Calculated properties

When a neutral Ti vacancy (next to 5 C and 1 N) in TiNbCN (P4mm) (32-atom cell, from the pure elements) is calculated with DFT-r2SCAN, the defect formation energy is 4.67 eV.
We ran AM05 on a neutral K vacancy in rhombohedral As3 Cd2 K1 Mg2 (R$\bar{3}$m, no. 166) (32-atom cell, chemical potentials of the pure elements) (remark: doubtful: it includes the strain energy of another functional's geometry) and found that its defect formation energy is 2.06 eV.
When the neutral K self-interstitial in antifluorite K$_2$IrBr$_6$ (36-atom cell, chemical potentials of the pure elements) is calculated with PET-OMat-S (machine-learned potential), the defect formation energy is -2.64 eV.
When a neutral Ta antisite on the Mo site (next to 2 Mo and 6 W) in monoclinic Mo3 Ta1 W8 (C2/m, no. 12) (36-atom cell, chemical potentials of the pure elements) is calculated with DFT-PBEsol, the defect formation energy is -0.42 eV.
When a neutral Ni vacancy in tetragonal Ni1 Rh1 (I4$_1$/amd, no. 141) (36-atom supercell, Rh-rich conditions) is calculated with DFT-HSE06 (remark: doubtful: it includes the strain energy of another functional's geometry), the defect formation energy is 1.59 eV.
We ran DFT-PBEsol on a neutral S vacancy (site 3 of 3) in monoclinic Ba2 Cu2 S5 Th1 (C2/m, no. 12) (30-atom cell, chemical potentials of the pure elements) and found that its defect formation energy is 4.20 eV.
When the neutral N interstitial in monoclinic Ag7 Au4 Sb1 (C2/m, no. 12) (36-atom cell, chemical potentials of the pure elements) is calculated with DFT-r2SCAN, the defect formation energy is 2.86 eV.
We ran DFT-r2SCAN on a neutral Nb vacancy in cubic Nb1 Rh7 (Fm$\bar{3}$m, no. 225) (32-atom supercell, Nb-rich conditions) and found that its defect formation energy is 2.70 eV.